Computed values

## moncheite (PtTe₂), substitutional Ca on the Pt site, sublattice concentration 1/18
HSE06 hybrid DFT results
remark: doubtful
energy of substitution: -0.73 eV

## wurtz-stannite Ag₂CdSiS₄, substitutional Cu on the Cd site, sublattice concentration 1/4
HSE06 hybrid DFT results
remark: doubtful: it includes the strain energy of another functional's geometry
energy of substitution: 1.85 eV

## tetragonal ThSiSe (space group I4/mmm, #139), substitutional Sb on the Si site, sublattice concentration 1/10
HSE06 hybrid DFT results
remark: doubtful
energy of substitution: -0.55 eV

## tetragonal BaAuZn₂Si (space group I4mm, #107), substitutional In on the Zn site, sublattice concentration 1/10
PET-OMAD-S (machine-learned potential) results
energy of substitution: -0.05 eV

## Pd2In3 (space group P-3m1), Cu substituting for In (11-fold site), 1 in 18
vdW-DF results
remark: doubtful: it includes the strain energy of another functional's geometry
energy of substitution: 0.41 eV

## monoclinic ordered Sc₀.₅Al₀.₅N (space group C2/m, #12), substitutional Sn on the Al site (site 3 of 3), sublattice concentration 1/8
HSE06 hybrid DFT results
remark: doubtful: it includes the strain energy of another functional's geometry
energy of substitution: 4.66 eV

## monoclinic HgZn₂Te₃ (space group Pm, #6), substitutional Al on the Zn site (site 4 of 4), sublattice concentration 1/8
PET-MAD-S 1.6 (machine-learned potential) results
energy of substitution: 0.18 eV

## CuRh2O4 (space group Fd-3m), Se substituting for O, 1 in 16
HSE06 hybrid DFT results
remark: doubtful: the cell isn't fully relaxed
energy of substitution: 2.31 eV